Task: estimate the harmonic transition-state theory on optB88-vdW//rev-vdW-DF2 result for the MoSi₂(110) surface step CH₂OH(a) → HCHO(a) + H(a) (tetragonal phase, Mo/Si-terminated) (remark: the same calculation in rev-vdW-DF2 missed its lab check on barriers).
Answer: log10 of the rate constant of the forward reaction in s⁻¹ at 200 °C 6.7, log10 of the rate constant of the forward reaction in s⁻¹ at 300 °C 7.8, log10 of the rate constant of the forward reaction in s⁻¹ at 400 °C 8.5 and base-10 logarithm of the per-site reverse rate constant in s⁻¹ at 300 °C and unit coverages -0.5

Q: What does transition-state theory on rev-vdW-DF2//r2SCAN+rVV10 give for the reaction MoCl5 → MoCl4* + Cl* at a full inhibitor layer of pyrrole (bound by pyrrole → C4H4N* + ½ H2; 4.7 per nm²) on bare tungsten(110) (1.48 nm² supercell, gas pressure 10 Pa) (remark: not checked against measurements; each molecule is taken to wait as the bound ion; from a constrained structure, not a true saddle; the adsorbed precursor is ionized, so this holds only at about one per cell; the top may be a constrained point on the way into the layer; with estimated vibrations)?
A: The log10 of the first-order rate constant for reaction of the adsorbed species, in s⁻¹, at 400 °C is -0.5.

Q: What does ωB97M-V//PBE0-D3(BJ) give for gaseous Ag(Me-amd) (Me-amd: N,N'-dimethylacetamidinato)?
A: The multiplicity (2S + 1) of the ground state is 1.

Task: estimate the B2GP-PLYP-D3(BJ)//ωB97X-D3(BJ) result for the gas-phase dissociative ionization e⁻ + GeMeI2 → GeMeI + I⁺ + 2 e⁻ (remark: not checked against measurements).
Answer: E_th (thermochemical, 0 K) 11.80 eV

Task: estimate the r2SCAN+rVV10 result for Ba-doped monoclinic Hf₀.₅Zr₀.₅O₂ (P21/c) with Ba on 3.12% of cation sites and charge-compensating vacancies on 1.56% of O sites (epitaxially strained to the (111) plane of the polar phase at 0% biaxial strain, in its own lowest-energy orientation, single Zr₁₆Hf₁₅BaO₆₃ SQS) (remark: the monoclinic phase is strongly distorted).
Answer: average dynamical charge of Ba, Born (transverse) 2.88 e, average dynamical charge of Hf, Born (transverse) 5.23 e, average dynamical charge of Zr, Born (transverse) 5.27 e and average dynamical charge of O, Born (transverse) -2.63 e

Task: estimate the HSE result for Na(In) in wurtzite indium nitride in P6₃mc (Δμ_i = 0 for all elements, relative to the elemental phases) (remark: an unsure finite-size correction; not checked against measurements).
Answer: energy of defect formation with the Fermi level at the gap centre 3.92 eV, favoured charge state with the Fermi energy at the middle of the band gap 0.00 e, energy of formation for net charge 0 with the electron chemical potential at the VBM 3.92 eV and energy of formation for net charge -1 with the electron chemical potential at the VBM 4.48 eV

Q: What does r²SCAN give for hexagonal vanadium disilicide (r²SCAN geometry)?
A: The mean Fermi velocity v_F is 2.86 ×10⁵ m/s.

Task: estimate the LAK with a full core hole on r2SCAN geometries result for an O atom (of a hydroxyl; neighbours In at 2.09 Å (which has 5 O), Zn at 2.09 Å (4 O), In at 2.27 Å (6 O); H at 1.001 Å; 1.0 Å from the defect) at interstitial H (charge +1; as a hydroxyl; nearest metals In at 2.4 Å, In at 2.7 Å, Zn at 2.8 Å, Ga at 2.8 Å and In at 2.9 Å) in non-crystalline InGaZnO₄ (1 eV broadening applied, energy calibrant: measured ZnO peak) (remark: not checked against measurements; a learned potential made the glass).
Answer: σ_peak (O K-edge absorption, 1st of 4 peaks) 1.07 Mb, oxygen K-edge photoabsorption cross section at peak 2 of 4 1.06 Mb, O K-edge absorption cross section at the 3rd of 4 peaks 0.58 Mb and O K-edge absorption cross section at the 4th of 4 peaks 0.38 Mb

Task: estimate the RPBE//rev-vdW-DF2 result for splitting of CH₃CH* into co-products CH₃* and CH* on the (0001) face of cobalt (remark: not checked against measurements).
Answer: energy of reaction with all species adsorbed separately 0.09 eV

Task: estimate the r²SCAN result for Si–vacancy pair on the Nb sublattice in niobium disilicide in P6₂22 (remark: not checked against measurements; a lower path may exist).
Answer: ΔV_m for basal-plane hops 7.8 Å3, ν* (Vineyard), ⊥ c 110 THz and magnitude of the imaginary frequency at the saddle point for basal-plane migration 2.8 THz

Q: What does r2SCAN+rVV10 give for hydroxyl-terminated anatase TiO₂(001) (4.7 μ1-OH nm⁻²) after HCl adsorption at 0.8 nm⁻² (1.28 nm² slab cell) (remark: a rebuilt layer, which a real surface needn't reach; from a provisional projection)?
A: The mean ICOHP of the intact Ti–O back bonds before modification, for surface Ti bonded to 1 Cl of the added atoms is -3.85 eV and the mean ICOHP of the intact Ti–O back bonds after modification, for surface Ti bonded to 1 added Cl is -3.95 eV.

Q: What does LAK give for titanium diarsenide in Pnnm (r2SCAN-relaxed structure, c < a < b)?
A: The a-axis ρ₀λ figure of merit in the constant-mean-free-path approximation is 116 ×10⁻¹⁶ Ω m², the b-axis ρ₀λ figure of merit in the constant-mean-free-path approximation is 42.4 ×10⁻¹⁶ Ω m², the ρ₀λ product along c (constant mean free path approximation) is 58.2 ×10⁻¹⁶ Ω m² and the constant-mean-free-path ρλ (harmonic mean over the three principal axes) is 60.7 ×10⁻¹⁶ Ω m².

Q: What does PBEsol (partly with r2SCAN force constants) + T-matrix give for interstitial Zn in BN in F-43m (charge +2) (remark: not checked against measurements; the defect's scattering is probably a little low; a weak resonance can come from the cell's size; from a small supercell, whose images affect the defect strongly)?
A: The ν_res for phonon scattering is 4.7 THz.

Q: What does r2SCAN+rVV10 give for a C atom (bonded to 2 F, and to Ir of the surface) of intact adsorbed CF2 on Ir(111), with a quarter layer of O in fcc hollows (2×2) (coverage 0.98 per nm²) (remark: at best metastable, as a reacted form is lower)?
A: The d(C–F) is 1.31 Å, the carbon–iridium bond distance to the surface is 1.87 Å and the z coordinate relative to the highest non-hydrogen atom of the slab without adsorbate is 0.9 Å.

Task: estimate the PBE0-D3(BJ) result for gaseous YCl3(NMe3).
Answer: dipole moment μ 5.67 D, HOMO level -8.52 eV, calculated frontier orbital energy gap 7.76 eV, ZPVE 331.1 kJ/mol, S°(298 K) 466 J/(mol K) and strongest IR band position (harmonic) 359 cm⁻¹

Q: What does ωB97X-D3(BJ) give for the reactant complex of the gas-phase oxidative addition RhCl(PF3)2 + H2O → RhH(OH)Cl(PF3)2 (singlet)?
A: The r(O–H) of the scissile bond is 0.98 Å, the bond order (Mayer) of the O–H bond broken on going from reactants to products is 0.92, the Rh–O separation for the bond created by the reaction is 2.17 Å, the MBO(Rh–O) for the bond formed during the reaction is 0.34, the Rh–H separation for the bond created by the reaction is 2.48 Å and the MBO(Rh–H) for the bond formed during the reaction is 0.00.

Q: What does r2SCAN with semicore states give for an In atom (bonded to 5 O at 2.06 to 2.53 Å) in a-In–Ga–Zn–O with cation ratio In:Ga:Zn = 1:1:4 (pristine structure from quench run 4) (remark: such values missed their lab check, which had only other elements; a learned potential made the glass)?
A: The ¹¹⁵In C_Q is 233 MHz.

Q: What does r²SCAN give for Hg(Si) in α-quartz silica (charge -2, atom: Si with 4 O at 1.56 to 1.65 Å, 3.4 Å from the defect)?
A: The Si Bader charge q (ground state) is 3.20 e and the Bader charge difference Δq of Si (defective minus pristine crystal) is -0.03 e.

Task: estimate the harmonic transition-state theory on rev-vdW-DF2 result for splitting of CH₂CO* into co-products CH₂* and CO* on the (0001) face of ruthenium (remark: this method missed its lab check on barriers; no saddle, as the path falls straight to the products).
Answer: log10 of the rate constant of the forward reaction in s⁻¹ at 200 °C 10.0, log10 of the rate constant of the forward reaction in s⁻¹ at 300 °C 10.6, log10 of the rate constant of the forward reaction in s⁻¹ at 400 °C 11.1, base-10 logarithm of the per-site reverse rate constant in s⁻¹ at 300 °C and unit coverages 3.0 and log10 of the reaction probability per gas-surface collision at 300 °C 0.0

Task: estimate the r²SCAN result for a free-standing 1.56 nm diameter [0001] nanowire of MoP in P-6m2 (42 atoms per repeat, as Mo21P21, 300 K, current along the wire, by projection on atomic spheres) (remark: magnetic here, unlike the bulk, perhaps spuriously; functionals differ widely on its moments; its moments gain little, and may vanish with more k-points; the k-mesh may miscount a channel).
Answer: ballistic conductance fraction at undercoordinated sites 49.0 %

Q: What does ωB97M-V//ωB97X-D3(BJ) give for the gas-phase ligand exchange AlH(CH3)2 + Zn(C2H5)2 → AlH(C2H5)(CH3) + Zn(C2H5)(CH3) (remark: not checked against measurements)?
A: The reaction enthalpy ΔH_r (298 K) is -3.3 kJ/mol, the molar Gibbs energy change on reaction at 100 °C and a pressure of 1 bar is -6.9 kJ/mol, the molar Gibbs energy change on reaction at 200 °C and a pressure of 1 bar is -8.0 kJ/mol, the molar Gibbs energy change on reaction at 300 °C and a pressure of 1 bar is -9.1 kJ/mol and the molar Gibbs energy change on reaction at 400 °C and a pressure of 1 bar is -10.2 kJ/mol.

Task: estimate the HSE06 ΔSCF on r2SCAN geometries result for Sb on Sn's site next to Zn on Sn's site in rutile SnO2 in P42/mnm (charge -1, atom: O with 1 Sb at 1.94 Å, 1 Sn at 2.04 Å and 1 Zn at 2.18 Å, 1.9 Å from the defect) (remark: such values missed their lab check).
Answer: O 1s binding energy shift with respect to the pristine bulk -0.64 eV

Task: estimate the HSE result for Vac(Al)–Vac(O) in theta-aluminum oxide (charge -2, spin 1/2, on the Al site with 4 O at a mean 1.77 Å and the O site with 3 Al at a mean 1.83 Å, about Cs symmetry, nucleus: O with 3 Al at 1.75 to 1.85 Å, 1.85 Å from the atom with the most spin, mean of 2 alike).
Answer: atomic p spin population ρ_p (PAW sphere) 0.014 electrons

Task: estimate the HSE result for interstitial O in amorphous In-Ga-Zn-O with an In:Ga:Zn atomic ratio of 1:3:6 (at a site where it rests at charge 0 as a peroxide ion, with O bonded to Ga at 1.94 Å, Ga at 1.97 Å, Zn at 2.35 Å, and O bonded to Zn at 2.06 Å, Zn at 2.32 Å, Zn at 2.49 Å) (remark: a learned potential made the glass; not checked against measurements, and a related check on crystals missed; a single hole may be bound too weakly; one site in one model; a lower form of another sort isn't counted).
Answer: transition level ε(0/-) measured down from the CBM 0.98 eV, transition level ε(-/2-) measured down from the CBM 1.87 eV, transition level ε(0/-) measured from the VBM 1.38 eV and transition level ε(-/2-) measured from the VBM 0.49 eV

Task: estimate the ωB97M-V//ωB97X-D3(BJ) result for the gas-phase dissociative ionization e⁻ + TiCp(NH2) → Ti(NH2)⁺ + Cp + 2 e⁻ (remark: not checked against measurements; unsure, as CCSD(T) disagrees).
Answer: E_th (thermochemical, 0 K) 10.55 eV

Q: What does HSE give for the Σ83 (119)[1-10] symmetric tilt grain boundary in rock-salt MgO (remark: not checked against measurements)?
A: The separation work is 0.84 J/m².

Q: What does PBEsol on rescaled r2SCAN geometries give for (111) cleavage with Be replacing Rh atoms at the fracture plane in rhodium metal in Fm3̄m (Be coverage 4.0 atoms nm⁻² or 1 per 4 primitive 1×1 cells, no net cell charge, cleavage through a 2.19 Å interlayer gap) (remark: not checked against measurements; may be of another magnetic state)?
A: The change in rigid work of separation per Be atom relative to the pure crystal is 0.01 eV, the rigid-block cohesive strength estimated at the separation of maximum traction in r2SCAN is 36.8 GPa and the relative shift of the maximum traction from the pure-crystal value, estimated at the opening of maximum traction in r2SCAN is -2.8 %.

Task: estimate the TASK result for CaCu₅ in P6/mmm (remark: not checked against measurements).
Answer: total Fermi surface area, summed over both spins 30.7 Å⁻², mean Fermi velocity v_F 9.03 ×10⁵ m/s and electronic density of states at the Fermi energy, N(E_F) 0.336 states/(eV atom)

Q: What does LAK + Boltzmann transport with a constant mean free path give for ZrNi₂Si₂ in I4/mmm (r²SCAN geometry) (remark: the same calculation in r2SCAN missed its lab check)?
A: The ordinary Hall effect (OHE) coefficient in a weak a-axis magnetic field at 295 K (negative for electrons) is 1.02 ×10⁻¹⁰ m³/C, the ordinary weak-field Hall coefficient at 295 K with the field along the c axis (negative for electron-like carriers) is 0.124 ×10⁻¹⁰ m³/C and the ordinary ⟨R_H⟩ (295 K, B → 0, orientation average) is 0.723 ×10⁻¹⁰ m³/C.

Q: What does CCSD(T)//ωB97X-D3(BJ) give for the gas-phase EI fragmentation SiFI + e⁻ → [SiF]⁺ + I + 2e⁻ (remark: not checked against measurements)?
A: The E_th (thermochemical, 0 K) is 10.38 eV.

Task: estimate the ωB97M-V/SMD//B3LYP-D4 result for F⁻ attack on a Si(OSiH₃)₂(OH)-OSiH₃ cluster representing SiO₂ with Si–O bond rupture in aqueous medium (microsolvated by 3 extra waters, 1 mol/L etchant, associative route) (remark: this method missed its lab check; the change with temperature is unreliable).
Answer: Gibbs free energy of activation ΔG‡ at 80 °C for the greatest climb from the reactants or any previously reached minimum 86.7 kJ/mol and per-bond log10 TST rate (rate in s⁻¹) for 1 M etchant at T = 80 °C 0.0

Q: What does harmonic transition-state theory on r2SCAN+rVV10//rev-vdW-DF2 give for Si₂H₆* -> SiH₃SiH₂* + H* on δ-Ni₂Si(100) with Ni termination, in the b < a < c setting (remark: the same calculation in rev-vdW-DF2 missed its lab check on barriers; it probably has a faster way to split)?
A: The log10 of the rate constant of the forward reaction in s⁻¹ at 200 °C is 13.0, the log10 of the rate constant of the forward reaction in s⁻¹ at 300 °C is 13.1, the log10 of the rate constant of the forward reaction in s⁻¹ at 400 °C is 13.1 and the log10 of the reaction probability per gas-surface collision at 300 °C is 0.0.